First-principles data

Calculations on a 2D slab of CdP2S6Zn in C2, no. 5 (2-layer stack) with HSE06 yield a CBM depth below vacuum of 3.6 eV. Calculations on a (11-20)-oriented surface of ordered MgS0.5Se0.5 in R-3m, no. 166 (thickness t = 3.8 Å) with HSE06@PBE yield a CBM depth below vacuum of 3.2 eV. Calculations on the (11-20) surface of 2H-LiNbS2 in P63/mmc (8.4 Å film) with PBEsol yield a CBM depth below vacuum of 4.1 eV. Calculations on a (010)-oriented surface of PdSSe in P21/c, no. 14 (thickness t = 5.7 Å) with PBEsol yield a CBM depth below vacuum of 4.7 eV. With PBE, we obtain for a (11-20)-oriented surface of GaHSiSr in P3m1, no. 156 (thickness t = 6.3 Å) a CBM depth below vacuum of 3.8 eV. Calculations on a thin film exposing the (100) face of ordered Zr0.5Ti0.5O2 (with a thickness of about 10 Å) with PBE yield a CBM depth below vacuum of 4.1 eV. With r²SCAN, we obtain for a (110)-oriented surface of chalcopyrite silver gallium sulfide (thickness t = 8.0 Å) a CBM depth below vacuum of 4.1 eV. With PBE, we obtain for a (110) film of InP (about 8 Å thick, with Sb for the outermost P) a CBM depth below vacuum of 3.6 eV.